Simulation summary

TiN(001)/a-Ta2O5/TiN(001) stack with 5.2 extra O atoms per nm², Ti atom (bonded to 4 O at 1.82 to 2.06 Å and 1 N at 1.95 Å; bonded to the added O; 1.9 Å into the amorphous Ta2O5 from the electrode's outer plane) at interstitial O (1.8 Å into the amorphous Ta2O5 from the electrode's outer plane) in a stack by r2SCAN ΔSCF (remark: atoms' shifts narrowly missed their lab check; one small model of the interface; includes a wider rearrangement of the stack; atoms move off their sites; a final state screened by an electron from the metal, up to 1 eV under the poorly screened one) => core-level Ti 2p binding-energy shift (relative to the same atom without the defect) 0.45 eV